DFT results

DFT-PBEsol run on TiNiGe, (110) film, about 8 Å thick (on the ordered crystal's own axes), with Si for the outermost Ge finished: electron affinity = 4.04 eV
DFT-PBEsol run on Al1 Fe2 (I4_1/amd, tetragonal) finished: lowest optical phonon at the zone centre (negative if imaginary) = 110.6 cm⁻¹
DFT-r2SCAN run on A15 V3Au, Co_Au, 1 in 8 finished: density of states within about 0.4 eV of the Fermi level = 1.308 states/eV per atom
DFT-HSE06 run on Fe2 Si4 Zr3, (010)-oriented slab, about 8 Å thick (on the ordered crystal's own axes), with Cu for the outermost Fe finished: density of states within about 0.2 eV of the Fermi level = 0.317 states/eV per atom
HSE03 run on Co6 Nb2 Ta5 (10-11) surface (R-3m, rhombohedral), 4.2 Å film finished: density of states within about 0.2 eV of the Fermi level = 0.774 states/eV per atom, spin polarisation near the Fermi level = -22.53 %, largest spin moment on one atom = 1.825 μB
DFT-PBEsol run on Al1 As1 Ga6 P6 (R3m, rhombohedral), V_Ga⁰ (site 3 of 6), 42-atom cell finished: calculated widest gap near the Fermi level = 0.763 eV, calculated gap between filled and empty levels = 0.000 eV
DFT-HSE06 run on Hg2 Mg1 Te5 Zn2 (11-20) surface (R3m, rhombohedral), 4.5 Å film finished: ionization potential = 5.84 eV
MVS run on Ag8 Pd1 (I4/mmm, tetragonal) finished: density of states within about 0.2 eV of the Fermi level = 0.242 states/eV per atom
DFT-r2SCAN run on C2 Ge1 Hf4 P1 (P-6m2, hexagonal) finished: lattice constant a = 3.363 Å, lattice constant c = 12.68 Å
r2SCAN+D3(BJ) run on alpha-Bi2Te3, freestanding sheet, 3 layers finished: mean electron mass = 0.10 electron masses
DFT-PBEsol run on As1 S1 Sc1 (P4/nmm, tetragonal), V_Sc⁰, 48-atom cell, from the pure elements (remark: doubtful) finished: defect formation energy = 6.34 eV
r2SCAN+D3(BJ)-ATM run on Ag1 S6 Ti3 (11-20) surface (R-3, rhombohedral), 8.8 Å film finished: work function = 5.36 eV
DFT-r2SCAN run on Pt1 Rh2 S4 (I4_1/amd, tetragonal) finished: density of states within about 0.4 eV of the Fermi level = 0.514 states/eV per atom
DFT-r2SCAN run on Nb5 Ta2 (I4/mmm, tetragonal) finished: density of states within about 0.4 eV of the Fermi level = 1.351 states/eV per atom
DFT-PBEsol run on Ba1 Hg2 (110) surface (Imma, orthorhombic), 4.3 Å film finished: calculated band gap = 0.00 eV
DFT-r2SCAN run on B1 Pt1 (100) surface (I4/mmm, tetragonal), 9.5 Å film finished: density of states within about 0.2 eV of the Fermi level = 0.281 states/eV per atom